(110) Ca4YIn5 surface (#123), 10.7 Å thick; DFT-HSE06 (remark: doubtful: it includes the strain energy of another functional's geometry); surface formation energy 0.72 J m-2
(11-20) scandium antimonide surface (#194), 10.2 Å thick; r2SCAN+SOC (remark: doubtful: it includes the strain energy of another functional's geometry); surface formation energy 1.11 J m-2
CoPd5 (Cmmm), (100) surface, 7.6 Å film; HSE03 (remark: doubtful: it includes the strain energy of another functional's geometry); surface formation energy 1.52 J m-2
(100) cobalt phosphosulfide surface (#14), 10.7 Å thick; DFT-r2SCAN; surface formation energy 0.77 J m-2
(100) CeCoGe3 surface (#107), 10.6 Å thick; DFT (LDA) (remark: doubtful: it includes the strain energy of another functional's geometry); surface formation energy 1.35 J m-2
(001) Rh2Zn surface (#139), 10.9 Å thick; DFT-r2SCAN; surface formation energy 2.77 J m-2
(100) MnAuZn2 surface (#119), 4.0 Å thick; HSE12s (remark: doubtful: it includes the strain energy of another functional's geometry); surface formation energy 0.95 J m-2
(010) AgCuNiSn surface (#40), 4.5 Å thick; r2SCAN+rVV10; surface formation energy 1.09 J m-2
(110) Ti5CN4 surface (#139), 8.4 Å thick; DFT-PBEsol; surface formation energy 1.57 J m-2
RhPt8Pd2 (C2/m), (001) surface, 11.9 Å film; r2SCAN+D3(BJ)-ATM; surface formation energy 2.26 J m-2
SrTaIr (P4/nmm), (100) surface, 11.3 Å film; DFT-PBEsol; surface formation energy 1.51 J m-2
(10-10) δ-Pd2Al3 surface, 18.2 Å thick; DFT-r2SCAN; surface formation energy 1.93 J m-2
(110) full-Heusler ScAu2Al surface, 11.5 Å thick; DFT-PBEsol; surface formation energy 1.28 J m-2
(110) Heusler MnFe2Ge surface, 7.9 Å thick; DFT-HSE06 (remark: doubtful: it includes the strain energy of another functional's geometry); surface formation energy 0.76 J m-2
Zr6Ru5Pd (Immm), (001) surface, 6.9 Å film; HISS (remark: doubtful: it includes the strain energy of another functional's geometry); surface formation energy 2.49 J m-2
(100) SrCuAsF surface (#129), 10.2 Å thick; DFT-r2SCAN; surface formation energy 0.72 J m-2
ZrWO4 (I41/amd), (110) surface, 3.5 Å film; DFT-PBEsol; surface formation energy 0.83 J m-2
rock-salt PbTe (Fm-3m), (110) surface, 11.4 Å film; DFT-PBEsol; surface formation energy 0.43 J m-2
(11-20) CdHgS2 surface (#160), 6.2 Å thick; DFT (LDA); surface formation energy 0.56 J m-2
(001) VMoRu surface (#129), 9.2 Å thick; SOGGA (remark: doubtful: it includes the strain energy of another functional's geometry); surface formation energy 2.43 J m-2
(001) PtAu4Ag4 surface (#139), 8.2 Å thick; DFT-HSE06 (remark: doubtful: it includes the strain energy of another functional's geometry); surface formation energy 0.99 J m-2
(001) Mg8AuAl2 surface (#71), 14.3 Å thick; MACE-MPA-0 (machine-learned potential); surface formation energy 0.67 J m-2
(001) NiHfAs2 surface (#62), 6.5 Å thick; SevenNet-0 (machine-learned potential); surface formation energy 0.88 J m-2
(110) Sc3Cu2 surface (#123), 9.1 Å thick; DFT-HSE06 (remark: doubtful: it includes the strain energy of another functional's geometry); surface formation energy 1.27 J m-2